First-principles data

- clean (111) surface of rhodium, surface Rh atom (bonded to 9 Rh, and to O of the adsorbate; 0.1 Å above the adsorbate-free surface's top heavy atom) beside intact adsorbed tBuOH, coverage 1.01 per nm²: r2SCAN ΔSCF on r2SCAN+rVV10 geometries (remark: its lab check passed, but had no case like this) Rh 3d5/2 core-level binding energy (CLBE, Fermi-level reference, aligned to one measured peak) 307.00 eV, ΔE_B(Rh 3d5/2) relative to the substrate line -0.22 eV, initial-state contribution to the Rh 3d5/2 core-level shift relative to the substrate peak -0.28 eV, final-state term of ΔE_B(Rh 3d5/2) relative to the substrate peak 0.06 eV